DFT results

| Formula | Symmetry | System | Theory | Local magnetic moment on Re in the transition state [μ_B] |
|---|---|---|---|---|
| hexagonal Pd2Si | P-62m | Re interstitial migration | PBEsol on r²SCAN geometries | 0 |